| Compound | System | Functional | Remark | Result |
|---|---|---|---|---|
| initially bare Si(111), with adatoms and rest atoms (2×2), after adsorbing 10.4 H per nm² | reaction 1/2 H2(g) → H(surface), 1.53 nm² cell | HSE06//r2SCAN+rVV10 | r2SCAN+rVV10 missed its lab check on metals; a rebuilt layer, which a real surface needn't reach | mean ΔE_rxn from zero up to this coverage -0.82 eV; ΔEr averaged over the coverage interval starting at 7.8 nm⁻² and ending at this coverage -0.34 eV |
| rearranged form of amorphous SiO2 with F, after replacing 4.1 O per nm² by 2 F each | reaction O(surface) + F2(g) → 2 F(surface) + 1/2 O2(g), 1.45 nm² cell | r2SCAN+rVV10 | not checked against measurements; a rebuilt layer, which a real surface needn't reach; one patch of a glass that a learned potential made | mean ΔE_rxn from zero up to this coverage -4.15 eV |
| Br-covered Al(111) at a coverage of 3.6 Br atoms/nm², starting from the clean surface | reaction Br(g) → Br(surface), 0.83 nm² slab cell | r2SCAN+rVV10 | this method missed its lab check | mean ΔE_rxn from zero up to this coverage -3.02 eV |
| rearranged, initially bare β-Si₃N₄(0001) with 4.0 N/nm² each replaced by 3 Cl | reaction N(surface) + 3 HCl(g) → 3 Cl(surface) + NH3(g), 1.50 nm² slab cell | HSE06//r2SCAN+rVV10 | not checked against measurements; a rebuilt layer, which a real surface needn't reach; its edge-sharing tetrahedra may be unusually reactive | mean ΔE_rxn from zero up to this coverage -3.31 eV; ΔEr averaged over the coverage interval starting at 2.7 nm⁻² and ending at this coverage -0.03 eV |
| clean TiN(100) surface after uptake of 8.4 Br atoms/nm² | reaction Br(g) → Br(surface), 0.71 nm² slab cell | RPBE//r2SCAN+rVV10 | not checked against measurements | mean ΔE_rxn from zero up to this coverage -2.23 eV |
| bare m-HfO₂(001) + 0.9 HF(ads)/nm² in a rearranged geometry | reaction HF(g) → HF(surface, split or whole), 1.05 nm² slab cell | RPBE//r2SCAN+rVV10 | not checked against measurements | mean ΔE_rxn from zero up to this coverage -2.23 eV |
| HF-exposed hydroxylated m-ZrO₂(-111) (starting surface 4.5 bridging OH/nm², HF uptake 6.0 per nm²) | reaction HF(g) → HF(surface, split or whole), 1.33 nm² slab cell | rev-vdW-DF2//r2SCAN+rVV10 | not checked against measurements; a rebuilt layer, which a real surface needn't reach | mean ΔE_rxn from zero up to this coverage -1.42 eV; ΔEr averaged over the coverage interval starting at 4.5 nm⁻² and ending at this coverage -0.91 eV |
| initially bare amorphous InGaZnO4, after replacing 7.7 O per nm² by 2 F each | reaction O(surface) + 2 HF(g) → 2 F(surface) + H2O(g), 1.16 nm² cell | r2SCAN+rVV10 | not checked against measurements; a rebuilt layer, which a real surface needn't reach; one patch of a glass that a learned potential made | mean ΔE_rxn from zero up to this coverage -1.81 eV; ΔEr averaged over the coverage interval starting at 6.0 nm⁻² and ending at this coverage -1.53 eV |
| initially bare Si0.5Ge0.5(100), with buckled dimers (p(2×2)), after adsorbing 4.9 F per nm² | reaction 1/2 F2(g) → F(surface), 1.23 nm² slab cell | RPA@PBEsol//r2SCAN+rVV10 | r2SCAN+rVV10 missed its lab check on metals; a rebuilt layer, which a real surface needn't reach; one random arrangement of the alloy | mean ΔE_rxn from zero up to this coverage -4.27 eV |
| initially bare Cu(110), after adsorbing 5.6 S per nm² | reaction S(g) → S(surface), 0.72 nm² cell | RPBE//r2SCAN+rVV10 | r2SCAN+rVV10 missed its lab check | mean ΔE_rxn from zero up to this coverage -4.26 eV |
| initially clean cubic TaN(100) after adsorption of 2.6 Cl atoms per nm² | reaction 1/2 Cl2(g) → Cl(surface), 0.77 nm² slab cell | r2SCAN+rVV10 | not checked against measurements; the starting surface has a lower form | mean ΔE_rxn from zero up to this coverage -3.08 eV; ΔEr averaged over the coverage interval starting at 1.3 nm⁻² and ending at this coverage -3.01 eV |
| hydroxylated α-Al₂O₃(0001) (15.3 μ-OH nm⁻²) after Cl-for-OH substitution at 15.3 nm⁻² | reaction OH(surface) + HCl(g) → Cl(surface) + H2O(g), 1.37 nm² slab cell | RPA@PBEsol//r2SCAN+rVV10 | not checked against measurements; a rebuilt layer, which a real surface needn't reach | mean ΔE_rxn from zero up to this coverage 0.58 eV |
| initially bare anatase TiO2(101), after adsorbing 3.4 HBr per nm² | reaction HBr(g) → HBr(surface, split or whole), 1.16 nm² cell | r2SCAN+rVV10 | not checked against measurements | mean ΔE_rxn from zero up to this coverage -1.29 eV; ΔEr averaged over the coverage interval starting at 2.6 nm⁻² and ending at this coverage -1.34 eV |
| initially bare bixbyite-type In₂O₃(111) after O → 2 Cl exchange at 6.8 O sites per nm² | reaction O(surface) + Cl2(g) → 2 Cl(surface) + 1/2 O2(g), 1.78 nm² slab cell | rev-vdW-DF2//r2SCAN+rVV10 | not checked against measurements; a rebuilt layer, which a real surface needn't reach | mean ΔE_rxn from zero up to this coverage -0.77 eV |
| AlN(10-10) slab with 9.7 HBr per nm² adsorbed on its originally bare surface | reaction HBr(g) → HBr(surface, split or whole), 0.93 nm² slab cell | r2SCAN+rVV10 | not checked against measurements; a rebuilt layer, which a real surface needn't reach | mean ΔE_rxn from zero up to this coverage -2.30 eV; ΔEr averaged over the coverage interval starting at 6.5 nm⁻² and ending at this coverage -0.76 eV |